Calculated properties

AgGa2Li (Fm-3m) by MACE-MPA-0 (machine-learned potential) → E_f -0.18 eV per atom
S5TaV (I4mm) by DFT (r2SCAN) (remark: doubtful: it includes the strain energy of another functional's geometry) → E_f -0.50 eV per atom
ordered Hf0.6Zr0.4N (R-3m) by DFT-PBE (remark: doubtful: it includes the strain energy of another functional's geometry) → E_f -1.74 eV per atom
CaMg4Nd (F-43m) by DFT (r2SCAN) (remark: not the ground state) → E_f -0.11 eV per atom
CuMgNi (P3m1) by DFT (r2SCAN) → E_f 0.15 eV per atom
Cd2Pt (Fm-3m) by DFT-PBEsol → E_f -0.16 eV per atom
Pd4SiGe3 (Pm) by DFT-PBE → E_f -0.47 eV per atom
WTaS3Te (P3m1) by PBE+D3(BJ) → E_f -0.79 eV per atom
GeSeTeZn (P-6m2) by SCAN (remark: doubtful: it includes the strain energy of another functional's geometry) → E_f -0.04 eV per atom
MoSTe (P63mc) by DFT (r2SCAN) (remark: doubtful: it includes the strain energy of another functional's geometry) → E_f -0.56 eV per atom
Ge7Si5 (Cm) by DFT (r2SCAN) (remark: doubtful: it includes the strain energy of another functional's geometry) → E_f 0.03 eV per atom
AlInGa2O6 (Cm) by DFT-PBEsol → E_f -2.08 eV per atom
Co2ErP (Pnma) by DFT-PBE → E_f -0.74 eV per atom
ordered In0.5Ga0.5Sb (P3m1) by DFT-PBE → E_f -0.11 eV per atom
ordered Sn0.125Si0.875C (P3m1) by DFT (LDA) (remark: doubtful: it includes the strain energy of another functional's geometry) → E_f -0.03 eV per atom
C2MoSi (P3m1) by DFT-PBEsol → E_f 0.24 eV per atom